Within HSE06, hexagonal In3Ir2RhTi3 (P-62m, no. 189) is found to have a ΔEf of -0.67 eV per atom.

the orthorhombic Al2CuNi2Ti (010) surface (Amm2, no. 38) (6.3 Å thick layer) was studied in HSE06 (remark: doubtful: it includes the strain energy of another functional's geometry), where its surface energy σ equals 1.57 J/m².

Within HSE06, a neutral Zr-on-Ge antisite in ZrTiGeSi3 (C2221) (36-atom cell, from the pure elements) (remark: doubtful: it includes the strain energy of another functional's geometry) is found to have an energy of formation of 0.98 eV.

Within PET-MAD-S 1.6 (machine-learned potential), Si incorporated on the Ga sublattice (Si_Ga) in tetragonal ordered In0.2Ga0.8Sb (I-4, no. 82) (1/12 substitution) is found to have a substitutional energy of 1.00 eV.

monoclinic Br2ClHK2Rb2 (P2/m, no. 10) was studied in HSE06, where its mean atomic volume equals 35.6 A^3/atom.

Within vdW-DF3-opt1, the tetragonal CaGa2GePd (100) surface (I4mm, no. 107) (4.1 Å thick layer) (remark: doubtful) is found to have a D(E) averaged from about 0.2 eV below to about 0.2 eV above EF of 0.520 states/eV per atom.

TiWO4 (Pnc2) was studied in SCAN (remark: doubtful: it includes the strain energy of another functional's geometry), where its formation energy referenced to the Pbcn phases of WO2 and TiO2 equals 123.4 meV atom⁻¹.

Within MACE-MPA-0 (machine-learned potential), tetragonal CrRh3 (I4/mmm, no. 139) is found to have a mean atomic volume of 13.8 A^3/atom.

Hg substituting for Cu in 2H-ScCuO2 (P63/mmc) (1 in 8) was studied in evGW0@r2SCAN, where its theoretical E_LUMO − E_HOMO equals 1.139 eV.

the tetragonal AuCuGa2La (110) surface (P4/nmm, no. 129) (6.5 Å thick layer) was studied in optB88-vdW, where its D(E) averaged from about 0.2 eV below to about 0.2 eV above EF equals 0.871 states/eV per atom.

A neutral vacant Sc site (Va_Sc) (site 2 of 2) in rhombohedral Hf3N8Sc4Zr (R-3m, no. 166) (32-atom host supercell) was studied in HISS, where its D(E) averaged from about 0.4 eV below to about 0.4 eV above EF equals 0.152 states/eV per atom.

Within r2SCAN, a neutral vacant Sb site (Va_Sb) in tetragonal BaIn2Sb (P4mm, no. 99) (32-atom host supercell) is found to have an average outward breathing displacement of the defect's nearest neighbours of -0.067 Å and a maximum atomic displacement in the host lattice of 0.147 Å.